Simulation summary

Ti2V2Si2C (Cm) | r2SCAN | average distance from C to its 6 nearest neighbors: 2.044 Å | average distance from Si to its 6 nearest neighbors: 2.662 Å